{"formula": "Mn4Fe5", "sg": "I4/mmm", "xc": "r²SCAN", "max. atomic moment [Bohr magnetons]": 3.73}
{"formula": "SrMgZnP2", "sg": "P3m1", "xc": "LAK", "volume [Å³ per atom]": 22.2}
{"formula": "Nb3V2Mn7", "sg": "R3m", "xc": "r²SCAN+DMFT at 600 K with a fixed double counting", "minimum of the magnetic-ion character at the VBM and at the CBM (DMFT, 0 if gapless or if the gap is set by a wide band) [%]": 0.00}
{"formula": "Cu5AlO3S", "sg": "P-3m1", "xc": "r²SCAN+rVV10", "computed min. direct gap [eV]": 0.09}
{"formula": "Mg2RhH4", "sg": "Immm", "xc": "r²SCAN", "volume [Å³ per atom]": 10.7}
{"formula": "barium manganese tantalate", "sg": "P-3m1", "xc": "r²SCAN+U", "shear modulus [GPa]": 80, "elastic modulus (E) [GPa]": 203}
{"formula": "Hf6MnCo9Si2", "sg": "P-3m1", "case": "double counting: fixed, bands: pbesol, kelvin: 600", "xc": "PBEsol+DMFT at 600 K with a fixed double counting, paramagnetic", "paramagnetic DMFT band gap [eV]": 0.0, "m*/m_band (DMFT)": 1.47, "DMFT Sommerfeld coefficient per mole of formula units [mJ/(mol K²)]": 51.4, "DMFT persistent local moment [Bohr magnetons]": 1.16, "equal-time local moment from DMFT [Bohr magnetons]": 2.33}
{"formula": "ZrNb2O5", "sg": "R-3", "xc": "r²SCAN+rVV10", "density ρ [g/cm³]": 5.49, "E_hull (compound itself excluded from the hull) [meV atom⁻¹]": 39, "E_coh [eV per atom]": 7.24}
{"formula": "TiReO4", "sg": "C2/m", "xc": "HSE06", "computed energy gap [eV]": 1.10}
{"formula": "Si3O5NH", "sg": "Fmm2", "xc": "r²SCAN+rVV10", "heat of formation [eV per atom]": -2.46}
{"formula": "ZrP2O5F4", "sg": "P21/m", "case": "(10-1)-oriented surface", "xc": "r²SCAN+rVV10", "surface energy γ [J/m^2]": 0.15}
{"formula": "Mn2Rh2S5", "sg": "Pca21", "xc": "r²SCAN+U", "computed energy gap [eV]": 0.51}
{"formula": "CaLaCo2Ru2", "sg": "Imm2", "xc": "GGA-PBEsol", "max. atomic moment [Bohr magnetons]": 1.02, "saturation magnetization [T]": 0.00, "unsigned degree of spin polarisation at EF [%]": 0.00, "min(E_non-FM) − EFM [meV per magnetic atom]": -10}
{"formula": "ZnCoO2", "sg": "I-42d", "xc": "r²SCAN+U", "computed energy gap [eV]": 1.12}
{"formula": "Rh(NO2)3", "sg": "R3", "case": "compare: elements", "xc": "GGA-PBEsol", "PBEsol equilibrium volume [Å³ per atom]": 11.45, "E_f (PBEsol) [eV per atom]": -0.474}
{"formula": "TiTa2Co9", "sg": "P-3m1", "xc": "r²SCAN", "volume [Å³ per atom]": 11.8}
{"formula": "Sc2TiO5", "sg": "Cm", "xc": "r²SCAN", "volume [Å³ per atom]": 12.8}
{"formula": "HgW6O18", "sg": "Pmc21", "xc": "HSE06", "heat of formation [eV per atom]": -2.01}
{"formula": "CoTi3Se6S2", "sg": "C2/m", "xc": "r²SCAN+rVV10", "magnetic moment [μ_B/atom]": 0.00}
{"formula": "HfTaMoSe6", "sg": "Pm", "xc": "r²SCAN+rVV10", "max. atomic moment [Bohr magnetons]": 0.53, "saturation magnetization [T]": 0.00, "unsigned degree of spin polarisation at EF [%]": 0.00, "min(E_non-FM) − EFM [meV per magnetic atom]": -29}
{"formula": "BaAlRhO4", "sg": "Pmmn", "xc": "r²SCAN", "heat of formation [eV per atom]": -2.38}
{"formula": "Ca2ZrCrC2N2", "sg": "P63/mmc", "xc": "r²SCAN", "bulk modulus K [GPa]": 157}
{"formula": "Sr2Sb2Te3", "sg": "R-3m", "xc": "rev-vdW-DF2", "magnetic moment [μ_B/atom]": 0.00}
{"formula": "Mn2FeMoO6", "sg": "R3", "xc": "r²SCAN+U", "remark": "the magnetic order is undecided", "magnetic moment [μ_B/atom]": 0.60}
{"formula": "Mg2CoRh5B2", "sg": "P4/mbm", "xc": "r²SCAN", "volume [Å³ per atom]": 12.6}
{"formula": "K2Mn(CO3)2(O2)", "sg": "P-1", "xc": "r²SCAN+U", "volume [Å³ per atom]": 13.6}
{"formula": "GeSb2Se6", "sg": "P21/m", "xc": "r²SCAN+rVV10", "magnetic moment [μ_B/atom]": 0.00}
{"formula": "CuSc2TaN4", "sg": "Cm", "xc": "r²SCAN", "heat of formation [eV per atom]": -1.39}
{"formula": "BaPd2S4", "sg": "P21/m", "xc": "r²SCAN", "magnetic moment [μ_B/atom]": 0.00}
{"formula": "Tl3PbNi4O14", "sg": "Pmma", "xc": "r²SCAN+DMFT at 600 K", "minimum of the magnetic-ion character at the VBM and at the CBM (DMFT, 0 if gapless or if the gap is set by a wide band) [%]": 0.00}
{"formula": "Cu2V3O6", "sg": "P-1", "xc": "r²SCAN+U", "heat of formation [eV per atom]": -1.93}
{"formula": "MgAlNbWN4", "sg": "Pmma", "xc": "r²SCAN", "magnetic moment [μ_B/atom]": 0.00}